ωB97M-V/SMD//B3LYP-D4 predicts that the third transition state in the aqueous cleavage of the Si-F bond of Si(SiH3)3-F (a cluster model of silicon after a halogen's etch) by water (4 further explicit waters, in pure water, associative path; at this point: Si-F breaks and 3 H transfers) has a Si-F Wiberg bond order (bond to the leaving group) of 0.24, an intrinsic atomic orbital charge on the central Si of 0.55 e and an intrinsic atomic orbital charge on the leaving F of -0.68 e.